Simulation summary

r²SCAN+U gives MnGeO4 (Cmmm, orthorhombic) a modulus of elasticity in shear of 139 GPa and an E-modulus of 352 GPa. DFT (PBEsol) gives Rb2MoSe4 (rubidium molybdenum selenide) (Pnma, orthorhombic) (compare: mixture) a GGA-PBEsol atomic volume of 32.13 Å³/atom and a PBEsol formation energy of -0.781 eV per atom. DFT (PBE) predicts that FeTaO4 (iron orthotantalate) (P2/c, monoclinic) has a density ρ of 7.45 g/cm³, an E_compound − E_competing phases of 44 meV per atom and a cohesive energy of 6.40 eV per atom. PBEsol+DMFT at 600 K with a fixed double counting, paramagnetic gives Mn3Cu3GeAs2 (P-62m, hexagonal) (double counting: fixed, kelvin: 600) a charge gap of the paramagnetic DMFT solution of 0.0 eV, a largest long-lived local moment along one axis in paramagnetic DMFT of 3.6 Bohr magnetons and a largest DMFT instantaneous on-site magnetic moment (z component) of 3.70 Bohr magnetons. r²SCAN+U predicts that Fe2O3 (P-1) has a maximum magnetic moment on an individual atom of 3.99 Bohr magnetons and an energy gain of the FM state over the most stable alternative spin configuration of -194 meV per magnetic atom. In the lab, Fe2O3 (α, corundum, R-3c) shows an ordered moment of 5 μB (for Fe, approximate, neutron diffraction). r²SCAN+rVV10 predicts that LiAlSiSe4 (I-4, tetragonal) has a magnetic moment of 0.00 Bohr magnetons per atom. r2SCAN meta-GGA gives Cs3LiGe4 (cesium lithium germanide) (Cmcm, orthorhombic) a magnetic moment of 0.00 Bohr magnetons per atom. r²SCAN+D4 predicts that C5H9N3S2 (P1) has a magnetic moment of 0.00 Bohr magnetons per atom. r2SCAN meta-GGA gives Fe4BeSi4 (iron beryllium silicide) (I4mm, tetragonal) (remark: the magnetic order is undecided) a maximum magnetic moment on an individual atom of 0.25 Bohr magnetons, a magnetization of 0.00 T, a magnitude of the spin polarisation of the Fermi-level density of states of 0.0 % and an energy gain of the FM state over the most stable alternative spin configuration of -1 meV per magnetic atom. DFT (PBE) gives Y3In (Pm-3m) a volume of 28.8 Å³/atom. GW (G₀W₀@r²SCAN) gives wurtzite BeTe (P63mc) (start: r²SCAN) a computed E_gap of 3.43 eV. When BeTe (F-43m) is measured, the band gap is 2.8 eV. r2SCAN meta-GGA predicts that Nb3Ni3SiB2 (P-62m, hexagonal) has a density ρ of 7.87 g/cm³, an E_compound − E_competing phases of 100 meV per atom, a cohesive energy of 6.17 eV per atom and an electronic density of states at the Fermi level N(E_F) of 0.35 per eV per atom.